Computed values

GGA-PBEsol run on fluorite-type PtGa2, 4 GPa finished: a-axis length = 5.867 Å, density ρ = 11.00 g/cm3, mean distance to the closest neighbouring atom = 2.540 Å, distance from gallium to the closest atom in its first coordination shell = 2.540 Å, maximum distance from Ga to its first-shell neighbors = 2.540 Å, relative volume change = -2.774 % [experiment: PtGa2 (fluorite, Fm-3m) at ambient pressure: a = 5.92 Å (298 K)]
PBE+D3(BJ) run on rock salt NaCl finished: computed bandgap energy = 5.2 eV [experiment: band gap 8.9 eV]
GGA-PBEsol run on rock salt NaF, +2% [111] uniaxial strain, lateral dimensions fixed finished: mean distance to the closest neighbouring atom = 2.338 Å, distance from sodium to the closest atom in its first coordination shell = 2.338 Å, maximum distance from Na to its first-shell neighbors = 2.338 Å
GGA-PBEsol run on rock salt CaS [Fm-3m] finished: computed bandgap energy = 2.2 eV [experiment: band gap 4.4 eV]